Simulation summary

Ti12GaSn3 [Pmmm] by r²SCAN -> magnetic moment 0.18 μB/atom